Calculated properties

We ran r²SCAN on Al_Si at a 30° Si-core Shockley partial on the (0001) basal plane of SiC (silicon carbide) (No. 186) (4H polytype, Burgers vector 1/3⟨1-100⟩, line along ⟨11-20⟩, glide plane (0001), core structure: glide set, with its core atoms paired along the line, one defect per 12.3 Å of line) (remark: not checked against measurements) and found that its transition level above the bulk valence band (+1/-1, at the core) is 0.97 eV.